First-principles data

Q: What does r2SCAN+rVV10 give for anatase TiO₂ co-doped with 1 Ta on Ti and 1 N on O sites per 16 formula units (lowest-energy config. found, stress = 0, SG Pm, ideal anatase axes a ≤ b) (remark: not checked against measurements)?
A: The a is 3.776 angstrom, the lattice parameter b is 3.797 angstrom, the c-axis length is 9.568 angstrom and the formula-unit volume is 34.29 Å³.

Q: What does r2SCAN+rVV10 give for polar orthorhombic (Pca21) Hf0.5Zr0.5O2 with Sr on 6.25% of the cation sites and compensating vacancies on 3.12% of the O sites (stress-free, one quasi-random Hf15Zr15Sr2O62 cell) (remark: not checked against measurements)?
A: The lattice constant a is 5.275 angstrom, the lattice constant b is 5.046 angstrom and the unit-cell parameter c is 5.113 angstrom.